B2CS in I-42d by SevenNet-l3i5 (machine-learned potential) => lowest zone-centre optic mode frequency (negative when imaginary) 386.8 cm-1
Pd2CuSn4 in R-3m by PET-OMAD-S (machine-learned potential) => lowest zone-centre optic mode frequency (negative when imaginary) 58.20 cm-1
Ge4C in R3m, +1% biaxial strain in the (0001) plane by PET-OMat-S (machine-learned potential) => lowest zone-centre optic mode frequency (negative when imaginary) 48.79 cm-1
tetragonal SRO in I4/mcm, uniaxially strained by -1% along [001] by MACE-MPA-0 (machine-learned potential) => lowest zone-centre optic mode frequency (negative when imaginary) -71.24 cm-1
Ti6CuPd in Pm-3 by EAM (force field) => lowest zone-centre optic mode frequency (negative when imaginary) 64.66 cm-1
HfPt2Ga in P63/mmc, +0.75% (11-20) biaxial strain by HSE06 => lowest zone-centre optic mode frequency (negative when imaginary) 61.58 cm-1
AlIn3N2PAs in P1, -3% uniaxial strain along [001] by HSE06 => lowest zone-centre optic mode frequency (negative when imaginary) 82.96 cm-1
GaIn6Sb2As5 in R3m by PET-OMat-S (machine-learned potential) => lowest zone-centre optic mode frequency (negative when imaginary) 21.21 cm-1